Th4Ru7Sb6 (space group Im-3m); r²SCAN; total magnetic moment per atom: 0.0 Bohr magnetons per atom
Tb2SeS (space group R-3m); r²SCAN (remark: 4f moments left out); total magnetic moment per atom: 0.0 Bohr magnetons per atom
Ba7Cu16CrO16 (space group I-42m); r²SCANh; total magnetic moment per atom: 0.1 Bohr magnetons per atom
trirutile-type NiTa2O6; r²SCAN+U+rVV10; total magnetic moment per atom: 0.0 Bohr magnetons per atom
Ca3ZrTi2(BO3)6 (space group P-3); r²SCAN; total magnetic moment per atom: 0.0 Bohr magnetons per atom
CuC2N4H3 (space group P21/c); r²SCAN+rVV10; total magnetic moment per atom: 0.0 Bohr magnetons per atom
PtTe2Cl6 (space group P-1); r²SCAN+rVV10; total magnetic moment per atom: 0.0 Bohr magnetons per atom
Ba4Rh (space group Cmce); r²SCAN (remark: the magnetic order is undecided); total magnetic moment per atom: 0.1 Bohr magnetons per atom
HgZn3S4 (space group P-43m); r²SCAN+rVV10; total magnetic moment per atom: 0.0 Bohr magnetons per atom
Hg3TeS2 (space group C2); r²SCAN; total magnetic moment per atom: 0.0 Bohr magnetons per atom
RbHf2(AsO4)3 (space group R-3c); r²SCAN; total magnetic moment per atom: 0.0 Bohr magnetons per atom
TaNb3C4 (space group Cmmm); r²SCAN; total magnetic moment per atom: 0.0 Bohr magnetons per atom
CaIrO3-type MgGeO3; r²SCAN; total magnetic moment per atom: 0.0 Bohr magnetons per atom
Sc2RhSn6 (space group Cmmm); r²SCAN; total magnetic moment per atom: 0.0 Bohr magnetons per atom
In7GaP8 (space group F-43m); r²SCAN+rVV10; total magnetic moment per atom: 0.0 Bohr magnetons per atom
TaRu3H (space group Pm-3m); r²SCAN; total magnetic moment per atom: 0.0 Bohr magnetons per atom
RhPdB (space group Fdd2); r²SCAN+rVV10; total magnetic moment per atom: 0.0 Bohr magnetons per atom
Ga2SnTe (space group I-42d); r²SCAN; total magnetic moment per atom: 0.0 Bohr magnetons per atom
Ni6GaTe2 (space group I4mm); r²SCAN; total magnetic moment per atom: 0.0 Bohr magnetons per atom
Ti3W2O12 (space group Pbcn); HSE; total magnetic moment per atom: 0.0 Bohr magnetons per atom
Y3Au4Ga7 (space group Immm); r²SCAN; total magnetic moment per atom: 0.0 Bohr magnetons per atom
Bi16FeGe16Te47 (space group P1); r²SCAN+rVV10 (remark: the magnetic order is undecided); total magnetic moment per atom: 0.1 Bohr magnetons per atom
hexagonal Gd2O2S (space group P-3m1); r²SCAN; total magnetic moment per atom: 0.0 Bohr magnetons per atom
Cr2NbO6 (space group P42/mnm); r²SCAN+U; total magnetic moment per atom: 0.6 Bohr magnetons per atom